formula; symmetry; method; result
Ge2SeCl2; R3m; DFT-HSE06; "HSE06 minimum same-k energy spacing from the lowest conduction band to the next near the conduction band minimum (up to 5 eV) 0.73 eV; limited conduction-band DOS effective mass from HSE06 0.44 m_0"
Ga2HgSi6Se2; P-3m1; DFT-HSE06; "HSE06 minimum same-k energy spacing from the lowest conduction band to the next near the conduction band minimum (up to 5 eV) 0.06 eV; limited conduction-band DOS effective mass from HSE06 1.35 m_0"
AlB4P4N; R3m; DFT-HSE06; HSE06 minimum same-k energy spacing from the lowest conduction band to the next near the conduction band minimum (up to 5 eV) 0.34 eV
ullmannite-type IrSbS; -; DFT-HSE06; "HSE06 minimum same-k energy spacing from the lowest conduction band to the next near the conduction band minimum (up to 5 eV) 0.04 eV; limited conduction-band DOS effective mass from HSE06 2.22 m_0"